First-principles data

When Ba4 Ge13 La3 (Cmcm) is calculated with r2SCAN, the magnetic moment per atom is 0.00 μ_B/atom. When the (212) surface plane of O1 Sn1 Ta1 Ti6 (Pmn2₁) is calculated with r2SCAN, the surface energy per unit area is 1.88 J/m2.